Simulation summary

substitutional La on the Hf site with a paired O vacancy at the 180° domain boundary on the (100) plane in polar Pca2₁ HfO₂, tetragonal mode flipped across the wall, polar layers aligned, charge state +1, fractional positions (0, 0, 0) and (-0.25, -0.25, 0.25) in the non-polar parent cell, O site of coordination 3, 1 defect per 51 Å² of wall by HSE06 on r²SCAN+rVV10 geometries (remark: not checked against measurements; the wall slides freely from some places; the wall is held partway through a step, so it depends on the defects' spacing; uncorrected for its images' field, which can attract the wall) => binding energy of the defect to the domain wall, positive for attraction 1.182 eV
corundum (Al₂O₃), Tc substituting for Al, total spin moment of 1 μB in the +3 charge state and 2 μB in the +2 charge state by HISS => offset ΔQ of the potential energy curve minima for charge states +3 and +2 1.19 amu^½ Å, peak atomic displacement for the +3/+2 charge-state pair 0.13 Å